Calculated properties

At the phonons alone in r2SCAN, at 300 K level, cubic MgCu4In (F-43m) shows a mean free path of electrons at 300 K in r2SCAN of 10.8 nm. At the phonons alone in r2SCAN, at 300 K level, hexagonal Pr2PdAs2 (P6_3/mmc) shows a mean free path of electrons at 300 K in r2SCAN of 7.2 nm. According to phonons alone in r2SCAN, at 300 K, hexagonal Zr2Ge (P-62m) has a mean free path of electrons at 300 K in r2SCAN of 6.0 nm. At the phonons alone in r2SCAN, at 300 K level, monoclinic Zr5TaN6 (C2/m) shows a mean free path of electrons at 300 K in r2SCAN of 2.7 nm. At the phonons alone in r2SCAN, at 300 K level, hexagonal CaCu4Ga (P-6m2) shows a mean free path of electrons at 300 K in r2SCAN of 12.6 nm. At the phonons alone in r2SCAN, at 300 K level, Ti8C3N4 (C2/m) shows a mean free path of electrons at 300 K in r2SCAN of 8.6 nm. According to phonons alone in r2SCAN, at 300 K, hexagonal SmZnGe (P6_3/mmc) has a mean free path of electrons at 300 K in r2SCAN of 9.6 nm. According to phonons alone in r2SCAN, at 300 K, LiBa2Sn6 (P-3m1) has a mean free path of electrons at 300 K in r2SCAN of 4.2 nm. At the phonons alone in r2SCAN, at 300 K level, monoclinic Nb2O3 (C2/c) shows a mean free path of electrons at 300 K in r2SCAN of 5.4 nm. According to phonons alone in r2SCAN, at 300 K, HoPt2Si (Pnma) has a mean free path of electrons at 300 K in r2SCAN of 4.3 nm. At the phonons alone in r2SCAN, at 300 K level, ThCu2In (Fm-3m) shows a mean free path of electrons at 300 K in r2SCAN of 5.3 nm. According to phonons alone in r2SCAN, at 300 K, tetragonal LaSc4Pd5 (P4/mmm) has a mean free path of electrons at 300 K in r2SCAN of 7.2 nm. At the phonons alone in r2SCAN, at 300 K level, Er6C3Te2 (P-3m1) shows a mean free path of electrons at 300 K in r2SCAN of 6.5 nm. At the phonons alone in r2SCAN, at 300 K level, cubic ScZrOs2 (Fm-3m) shows a mean free path of electrons at 300 K in r2SCAN of 23.5 nm. According to phonons alone in r2SCAN, at 300 K, orthorhombic Er4GeTe3 (Cmmm) has a mean free path of electrons at 300 K in r2SCAN of 7.7 nm. At the phonons alone in r2SCAN, at 300 K level, monoclinic Pd5Pt5Cu2 (C2/m) shows a mean free path of electrons at 300 K in r2SCAN of 7.5 nm. At the phonons alone in r2SCAN, at 300 K level, tetragonal ScNi2Si2 (I4/mmm) shows a mean free path of electrons at 300 K in r2SCAN of 6.6 nm. According to phonons alone in r2SCAN, at 300 K, C40 TaGe2 has a mean free path of electrons at 300 K in r2SCAN of 5.1 nm. According to phonons alone in r2SCAN, at 300 K, orthorhombic TiRhSi (Pnma) has a mean free path of electrons at 300 K in r2SCAN of 1.4 nm. At the phonons alone in r2SCAN, at 300 K level, orthorhombic Th3SnC (Cmcm) shows a mean free path of electrons at 300 K in r2SCAN of 3.3 nm. According to phonons alone in r2SCAN, at 300 K, rhombohedral Zr4N3 (R-3m) has a mean free path of electrons at 300 K in r2SCAN of 3.0 nm. At the phonons alone in r2SCAN, at 300 K level, hexagonal Au2InGa2 (P6_3/mmc) shows a mean free path of electrons at 300 K in r2SCAN of 10.9 nm. According to phonons alone in r2SCAN, at 300 K, orthorhombic La5Pd2Al3 (Cmcm) has a mean free path of electrons at 300 K in r2SCAN of 1.7 nm. According to phonons alone in r2SCAN, at 300 K, tetragonal BaCu2As2 (I4/mmm) has a mean free path of electrons at 300 K in r2SCAN of 4.0 nm. At the phonons alone in r2SCAN, at 300 K level, BaPd5Sn3 (Cmcm) shows a mean free path of electrons at 300 K in r2SCAN of 5.5 nm. According to phonons alone in r2SCAN, at 300 K, trigonal Ta2N (P-31m) has a mean free path of electrons at 300 K in r2SCAN of 6.1 nm. At the phonons alone in r2SCAN, at 300 K level, monoclinic Sc5Se7 (C2/m) shows a mean free path of electrons at 300 K in r2SCAN of 6.0 nm. At the phonons alone in r2SCAN, at 300 K level, monoclinic Hf6N5 (C2/m) shows a mean free path of electrons at 300 K in r2SCAN of 4.3 nm. At the phonons alone in r2SCAN, at 300 K level, orthorhombic LaNiIn4 (Cmcm) shows a mean free path of electrons at 300 K in r2SCAN of 9.3 nm. At the phonons alone in r2SCAN, at 300 K level, monoclinic NiPt3Si4 (Pm) shows a mean free path of electrons at 300 K in r2SCAN of 8.4 nm. At the phonons alone in r2SCAN, at 300 K level, tetragonal Sc3Ni2 (I4/mmm) shows a mean free path of electrons at 300 K in r2SCAN of 4.5 nm. According to phonons alone in r2SCAN, at 300 K, hexagonal Sc3IrAl3Ge2 (P-62m) has a mean free path of electrons at 300 K in r2SCAN of 8.4 nm.